[PBEsol] (11-20)-oriented Ti4RuAlN2 surface (P-6m2), d_slab = 4.4 Å: density of states N(E) averaged over approximately E_F ± 0.2 eV = 0.769 states/eV per atom
[r2SCAN] Cd2Hg2SeTe3 (P-4m2), Al-for-Hg substitution, x_Al = 12.5%: computed maximum gap around the Fermi energy = 0.218 eV, computed HOMO-LUMO gap = 0.000 eV
[HSE03] (0001)-oriented Ag8Cu surface (P-31m), d_slab = 13.9 Å: electron work function = 4.3 eV
[HSE06] SrMgZn2F8 (Cmmm), (010) surface, 10.6 Å film: computed minimum direct band gap = 6.608 eV
[HSEsol] Ru2Co (P-6m2): magnetic moment per atom = 0.9 μB per atom
[LDA] Ca3Ag3PSb2 (P-62m) (remark: doubtful: it includes the strain energy of another functional's geometry): formation energy per atom = -0.7 eV per atom
[LDA] (100)-oriented WPt2Ni surface (I4/mmm), d_slab = 5.7 Å: computed band gap E_g = 0.0 eV
[LDA] CaSb2F12 (P-1), 2D slab, 1 monolayer: formation energy per atom = -2.7 eV per atom